adsorbate-free β-Si3N4(0001), surface Si atom (bonded to 3 N, and to N of the adsorbate; 0.2 Å below the adsorbate-free surface's top heavy atom; Si-N 1.73 to 1.76 Å, Si-adsorbate N 1.74 Å) beside intact adsorbed SiH2(NHtBu)2, adsorbed at an areal density of 0.67/nm² by r2SCAN ΔSCF on r2SCAN+rVV10 geometries (remark: its lab check passed, but had no case like this; the surface is metastable, as it has a lower form; partly dissociated, with a bond stretched by over 18%; at best metastable, as a reacted form is lower) => core-level Si 2p3/2 binding energy (from the vacuum level of the adsorbate-free surface, calibrated to one measured line) 107.34 eV, core-level Si 2p3/2 binding-energy shift (relative to the substrate's own line) 0.53 eV, initial-state part of the Si 2p3/2 shift (relative to the substrate's own line) 0.50 eV, final-state (screening) part of the Si 2p3/2 shift (relative to the substrate's own line) 0.03 eV
unpassivated Si(111) surface in the 2×2 adatom–rest-atom structure, surface Si atom (bonded to 3 Si, and to Hf of the adsorbate; 1.0 Å below the adsorbate-free surface's top heavy atom) beside intact adsorbed HfCl4, adsorbed at an areal density of 0.65/nm² by HSE06 ΔSCF on r2SCAN+rVV10 geometries (remark: its lab check passed, but had no case like this; the real surface's full reconstruction is left out; partly dissociated, with a bond stretched by over 18%; at best metastable, as a reacted form is lower) => core-level Si 2p3/2 binding energy (from the vacuum level of the adsorbate-free surface, calibrated to one measured line) 103.85 eV, core-level Si 2p3/2 binding-energy shift (relative to the substrate's own line) -0.25 eV
F-terminated amorphous HfO2 (6.7 F nm⁻²), Si atom (bonded to 3 C and Cl) of intact adsorbed SiMe3Cl, adsorbed at an areal density of 0.84/nm² by HSE06 ΔSCF on r2SCAN+rVV10 geometries (remark: its lab check passed, but had no case like this; one small patch, and a learned potential made the glass; the surface is metastable, as it has a lower form) => core-level Si 2p3/2 binding energy (from the vacuum level of the adsorbate-free surface, calibrated to one measured line) 107.29 eV
clean (100) surface of TiN, Si atom (bonded to 4 Br, and to N of the surface) of intact adsorbed SiBr4, adsorbed at an areal density of 0.86/nm² by r2SCAN ΔSCF on r2SCAN+rVV10 geometries (remark: its lab check passed, but had no case like this; partly dissociated, with a bond stretched by over 18%; at best metastable, as a reacted form is lower) => core-level Si 2p3/2 binding energy (from the Fermi level, calibrated to one measured line) 100.83 eV
unterminated 4H-SiC(11-20) surface, surface Si atom (bonded to 3 C, and to C of the adsorbate; 0.1 Å below the adsorbate-free surface's top heavy atom; Si-C 1.80 to 1.94 Å, Si-adsorbate C 1.88 Å) beside intact adsorbed aniline, adsorbed at an areal density of 0.93/nm² by HSE06 ΔSCF on r2SCAN+rVV10 geometries => core-level Si 2p3/2 binding energy (from the vacuum level of the adsorbate-free surface, calibrated to one measured line) 104.76 eV, core-level Si 2p3/2 binding-energy shift (relative to the substrate's own line) -0.81 eV